## Zn4CdTe4S in Imm2
r2SCAN+rVV10 results
Cd a-axis RMS displacement at 298 K: 0.131 Å
root-mean-square displacement of cadmium atoms along b at 298 K: 0.133 Å
Cd c-axis RMS displacement at 298 K: 0.126 Å
Zn a-axis RMS displacement at 298 K: 0.124 Å
root-mean-square displacement of zinc atoms along b at 298 K: 0.121 Å
Zn c-axis RMS displacement at 298 K: 0.127 Å

## Ga3AuMg in P21/m, Mössbauer signal from 197Au nuclei
r2SCAN results
gold quadrupole splitting Δ: -1.36 mm/s
gold electric field gradient (Vzz): -12.7 ×10²¹ V/m²
ηQ(Au): 0.22

## β-W (110) covered by tetragonal TaO2 (100)
r2SCAN+rVV10 results
remark: the work of separation and contact potential missed their lab checks
CPD: 0.35 eV

## TiPO4F in C2/c
r2SCAN results
Ti a-axis RMS displacement at 298 K: 0.066 Å
root-mean-square displacement of titanium atoms along b at 298 K: 0.080 Å
Ti c-axis RMS displacement at 298 K: 0.066 Å
P a-axis RMS displacement at 298 K: 0.064 Å
root-mean-square displacement of phosphorus atoms along b at 298 K: 0.068 Å
P c-axis RMS displacement at 298 K: 0.065 Å